Simulation summary

PBEsol gives CsRbLi2Se2 (space group P4mm, tetragonal) a V/N of 27.0 Å^3/atom.